Formula & System & Functional & Remark & E$_{m}$ along [0 0 1] [eV] \\
\hline
α-quartz SiO$_{2}$ & interstitial Cr (Cr$_{\mathrm{i}}$) diffusion, 2+ charge state, unpaired electrons: 4 & r2SCAN & this method missed its lab check & 0.45 \\